Simulation summary

Within PBEsol ΔSCF on r2SCAN+rVV10 geometries, an O atom (in C6H19GaHfN3O2; bonded to H and Ga; accepting an H bond from O) of the adsorbed product of the step Ga-O-H* + Hf(NMe2)4 → Ga-O-Hf(NMe2)3* + HNMe2 (earlier: GaMe3 binds at O-H and loses Me as CH4, then H2O replaces the grafted group's Me with OH, releasing CH4 (twice)) on (101)-oriented α-cristobalite SiO2 with a single-silanol surface concentration of 4.9 × 10¹⁴ cm⁻² (adsorption density 0.61 nm⁻²) (remark: its lab check passed, but had no case like this; the product may have lower forms) is found to have an O 1s core ionization energy (relative to the vacuum level of the surface with no adsorbate, calibrated using one experimental peak) of 537.97 eV and a ΔBE(O 1s) vs. the substrate peak of 0.03 eV.

Within HSE06 ΔSCF on r2SCAN+rVV10 geometries, an O atom (in C9H17HfN2O3; bonded to O and C) of the adsorbed product of the step O-Hf(C5H5)(NMe2)2* + O3 → O-Hf(C5H5)(NMe2)(NMeCH2-OOOH)* (earlier: HfCp(NMe2)3 binds at O-H and loses NMe2 as HNMe2) on HfO2(-111) (monoclinic, hydroxylated, 2.3 terminal OH nm⁻² + 2.3 bridging OH nm⁻²) (adsorption density 0.76 nm⁻²) (remark: its lab check passed, but had no case like this; the product may have lower forms; less sure, as electrons probably drifted into a level that the hole pulls down) is found to have an O 1s core ionization energy (relative to the vacuum level of the surface with no adsorbate, calibrated using one experimental peak) of 538.84 eV and a ΔBE(O 1s) vs. the substrate peak of 3.64 eV.

Within r2SCAN ΔSCF on r2SCAN+rVV10 geometries, an O atom (in C3H8AlO2; bonded to H and Al) of the adsorbed product of the step O-AlMe(OiPr)* + H2O → O-Al(OH)(OiPr)* + CH4 (earlier: AlMe2(OiPr) monomer binds at O-H and loses Me as CH4) on hydroxyl-terminated α-Al2O3(0001) at a bridging OH coverage of 15.3 nm⁻² (adsorption density 0.73 nm⁻²) (remark: its lab check passed, but had no case like this; the product may have lower forms) is found to have an O 1s core ionization energy (relative to the vacuum level of the surface with no adsorbate, calibrated using one experimental peak) of 535.32 eV, a ΔBE(O 1s) vs. the substrate peak of 1.08 eV, an initial-state part of BE(O 1s) − BE(substrate O 1s) of -0.03 eV and a relaxation contribution to the O 1s chemical shift with respect to the substrate peak of 1.11 eV.